Calculated properties

Compound; Symmetry; System; Functional; Remark; Result
amorphous SiO2 film surface with an areal OH density of 4.1/nm²; -; reaction O-H* + hexyne → O-(hexyne·H)* (hexyne = 3-hexyne), lateral cell area 1.45 nm², under 10 Pa of gas; transition-state theory on ωB97M-V//r²SCAN+rVV10; "r2SCAN+rVV10 missed its lab check on sticking probabilities; one patch of a glass that a learned potential made; the slab has a lower form"; "Arrhenius activation energy at 250 °C, relative to the adsorbed state 1.73 eV; log10 k_fwd (k_fwd in s⁻¹, adsorbed reactant) at 250 °C -5.7; log10 kr (reverse reaction, kr in s⁻¹) at 250 °C -9.7; log10 of the reaction probability at 250 °C -15.0"
molybdenum phosphide (MoP); P-6m2, #187; free-standing (0001) nanofilm (thickness 1.43 nm), conduction along [1-100] at 300 K, 9 layers of atoms, each face ending in molybdenum; r²SCAN; not checked against measurements; "ballistic electrical conductance per unit transverse length 9.53 G₀/nm; ballistic conductance per unit area 0.516 ×10¹⁵ S/m²; specific ballistic conductance (G/A) divided by its bulk value 0.869; relative conductivity σ/σ_bulk (constant-τ approximation, same τ for both) 0.535"
monoclinic HfO2; P21/c, #14; S at the O position (S_O), threefold-coordinated O site, neutral charge state, S relaxed off-site, directionally averaged; r²SCAN + T-matrix and Boltzmann transport; "this method missed its lab check; the host's anharmonic force constants fit less well than usual"; "defect density required to reduce the lattice thermal conductivity by 10% at 300 K 5.8e+19 cm^-3; defect density required to reduce the lattice thermal conductivity by 50% at 300 K 9.4e+20 cm^-3"
amorphous InGaZnO4 of low density (4.75 g/cm³); -; "O atom (bonded to 3 Ga; 3.49 Å from the defect) at interstitial H (charge +1; as a hydroxyl; nearest metals Ga at 2.5 Å, In at 2.8 Å, In at 2.9 Å, In at 3.0 Å and In at 3.0 Å)"; r²SCAN; "not checked against measurements; a learned potential made the glass; includes a lasting rearrangement of the glass; without the cell's charged background, about 0.2 eV higher per unit of positive charge; with the core hole its sign may differ"; "initial-state contribution to the O 1s binding energy shift from the average over O atoms in the defect-free film 0.39 eV; O 1s binding energy shift without final-state effects, relative to the same atom in the absence of the defect 0.69 eV"
diamond cubic Si; -; N–Ge defect pair (N_i–Ge_Si), charge 0, spin 1/2, about Cs symmetry, nucleus: Si with 4 Si at 2.33 to 2.36 Å, 3.73 Å from the atom with the most spin, mean of 2 alike; HSE06; the isotropic part lacks core polarization; "isotropic hyperfine constant a(²⁹Si) -24.1 MHz; ²⁹Si dipolar hyperfine coupling T (A∥ = a_iso + 2T) -3.38 MHz"
hydroxylated α-Al2O3(0001) slab bearing 15.3 bridging OH per square nanometer of surface; -; "band of the Hf-O stretch of O bonded to two Al and Hf (mixed with the skeletal bend at Al bonded to six O; Al-O stretch of O bonded to two Al and Hf; one mode per cell) at the reacting site after the step O-HfCl3* + H2O → O-HfCl2(OH)* + HCl (earlier: HfCl4 binds at O-H and loses Cl as HCl), supercell cross-section 1.4 nm²"; rev-vdW-DF2; the product may have lower forms; average length of the stretching bonds 1.989 Å
gas-phase dissociative ionization e⁻ + Ru(dmbd)(CO) → Ru(dmbd)⁺ + CO + 2 e⁻; -; dmbd: 2,3-dimethylbutadiene; PBE0-D3(BJ)//ωB97X-D3(BJ); not checked against measurements; thermochemical threshold Eth(0 K) 8.42 eV
the gas-phase reaction cyclo[C(CCH2)CHCHCHCH] → cyclo[C(CCH)CHCHCHCH] + H; -; -; a collision-limit estimate on ωB97M(2)//PBE0-D3(BJ) with Lindemann falloff; not checked against measurements; common logarithm of an upper bound to k in s⁻¹ at 300 °C, N2 bath gas at 100 Pa -14.1
bare TiO2 anatase (101) surface; -; "C atom (in C5HF6O2; bonded to O and 2 C; one of 2 alike) of reacted hexafluoroacetylacetone (enol) (split into C5HF6O2 (on Ti) and H (on O)), adsorbed at a surface density of 0.86 × 10¹⁴ per cm²"; r²SCAN on r²SCAN+rVV10 geometries; other products may be lower; "ground-state Bader charge of C 0.86 e; full span of initial-state C 1s XPS shifts within the set of like atoms (highest − lowest) 0.09 eV"
intermetallic La2IrIn8; P4/mmm, #123; crystal structure from r2SCAN; LAK; -; average Fermi velocity 7.73 ×10⁵ m/s
the reaction Ru(PF3)* → Ru* + PF3* on Ru(0001) precovered with 9.8 O per nm²; -; 1.02 nm² cell; r²SCAN+rVV10//rev-vdW-DF2; "the same calculation in rev-vdW-DF2 missed its lab check on clean surfaces' barriers; the barrier may be too high, as the path starts above the reactants' lowest state; the saddle has no imaginary mode on a rigid slab; the clean surface's value is doubtful"; change in apparent activation energy relative to the clean surface, both measured from the gas phase 1.48 eV
substrate-free ZrO2 film with a thickness of 4 cation layers, cut parallel to the (011) plane of the polar Pca21 crystal; -; bulk polarization along c, pristine surfaces, named by the polarization of the unrelaxed slab; LDA on r²SCAN+rVV10 geometries; "not checked against measurements; the film left that phase as it relaxed, and what it became depends on the search"; "slab energy in excess of the bulk crystal divided by the total area of both surfaces 1.301 J/m^2; energy difference E − Em (m: bulk monoclinic P21/c phase) 807.9 meV per cation; vacuum level step across the film (positive-polarization side minus negative-polarization side) 0.00 eV"